Crystal	Case	Method	DOS within ~0.4 eV of EF [states/eV per atom]
D022 Pd3Ta	beryllium on the palladium site (site 2 of 2), substituted fraction x = 1/27	vdW-DF3-opt1	0.428